Calculated properties

At the vdW-DF-cx level, Zr2Mo2C3 (R-3m, No. 166) (remark: doubtful: it includes the strain energy of another functional's geometry) shows a formation energy per atom of -0.61 eV/atom. At the PBEsol level, InAl4Sb5 (Imm2, No. 44) (remark: doubtful) shows a one-third of the trace of the high-frequency dielectric tensor of 12.79 and a directionally averaged long-wavelength refractive index of 3.576. At the LDA level, strontium zinc oxide (R-3m, No. 166) shows a CBM effective mass of 0.49 m_0. At the r2SCAN level, NiCu2 (Cmcm, No. 63) (in the unit cell of TiCu2) shows a largest normal-mode wavenumber at the simulation cell's Brillouin-zone center of 171.0 1/cm. At the PBEsol level, WMoPt4 (P4/mmm) (+1.6% uniaxial strain along [001]) shows a N(E) within ~0.2 eV of EF of 0.677 states/eV per atom and a uniaxial tensile stress (negative in compression) of 5.084 GPa. At the r2SCAN level, HfTi2Pt4Bi4 (I-42m) (on the lattice of HfTi2Pt4Sb4) shows a mean nearest-neighbour distance of 2.653 Å and a mean first-shell distance ⟨R⟩ for the Bi site of 2.841 Å. At the r2SCAN level, Cd2SeTe (P3m1, No. 156) (remark: doubtful) shows a one-third of the trace of the high-frequency dielectric tensor of 7.039 and a directionally averaged long-wavelength refractive index of 2.653. According to r2SCAN, CsRbNa2S2 (P4mm, No. 99) has a min. optical phonon freq. at Γ (imag. as negative) of 58.43 1/cm. At the r2SCAN level, Ga7PAs6 (I-4m2, No. 119) (remark: without LO-TO splitting) shows a top zone-centre optical mode of 358 1/cm. According to HSE06, RbK2H2F (I4/mmm, No. 139) has a calculated Eg of 4.86 eV. According to PBEsol, gallium tantalate (I4_1md, No. 109) has a min. optical phonon freq. at Γ (imag. as negative) of 76.85 1/cm, a one-third of the trace of the high-frequency dielectric tensor of 5.190, an orientation-averaged phonon thermal conductivity at room temperature of 6.710 W/(m·K), a basal-plane (⊥ c) lattice thermal conductivity at room temperature of 6.711 W/(m·K), a lattice thermal conductivity κL along c at room temperature of 6.706 W/(m·K) and a κl,avg (300 K, no isotope scattering) of 6.718 W/(m·K). According to HSE06, NbW2Mo (F-43m, No. 216) has a Hill-averaged Poisson ratio of 0.302, a polycrystalline P-wave velocity of 5.621 km/s, a vt (polycrystal) of 2.995 km/s and an elastic Debye temperature θD of 394.4 K. According to PBEsol, Sn3Si4Ge7 (R3m, No. 160) has an average volume per atom of 24.3 Å3/atom. According to PBEsol, HfPtZn2 (Fm-3m, No. 225) has a Hill-averaged Poisson ratio of 0.378. At the PBEsol level, GaAlNP (R3m, No. 160) ((0001) biaxial strain, ε = -0.5%) shows an average volume per atom of 15.3 Å3/atom. At the PET-OMat-S (machine-learned potential) level, Na2HgSiSeTe3 (Cm, No. 8) shows a shear modulus (VRH average) of 7.98 GPa, an E_VRH of 20.93 GPa, a largest normal-mode wavenumber at the simulation cell's Brillouin-zone center of 400.2 1/cm, a Hill-averaged Poisson ratio of 0.311, a polycrystalline P-wave velocity of 2.481 km/s and a vt (polycrystal) of 1.298 km/s. At the HSE06+D3 level, Ca3AtI5 (R3, No. 146) shows a largest normal-mode wavenumber at the simulation cell's Brillouin-zone center of 201.7 1/cm and a ΔE_mix vs. P-3m1 CaAt2 and P-3m1 CaI2 of 0.546 meV/atom. At the AM05 level, rhombohedral bismuth ferrite (R3c, No. 161) ((10-10) biaxial strain, ε = +1%) shows a calculated Eg of 0.88 eV. According to PBEsol, TaNi2 (P6/mmm, No. 191) has a formation energy per atom of -0.19 eV/atom. At the PET-OMAD-S (machine-learned potential) level, YZrSnC (P-6m2, No. 187) shows a K0 of 102 GPa. At the HSE06 level, Si7C (Pmm2, No. 25) (-2.4% [100] uniaxial strain, lateral dimensions fixed) shows an E_strain of 5.175 meV/atom and a uniaxial tensile stress (negative in compression) of -4.163 GPa. According to LDA, IrNiSi4 (R-3m, No. 166) has a calculated Eg of 0.00 eV. According to vdW-DF2, Sc2In2S (R-3m, No. 166) has a calculated Eg of 0.00 eV. According to PBEsol+DMFT, HfZrTiN3 (C2) has a largest persistent d-electron local moment in the paramagnet of 0.165 Bohr magnetons, a largest instantaneous d-shell magnetic moment of 1.454 Bohr magnetons and a mass enhancement m*/m of 1.155.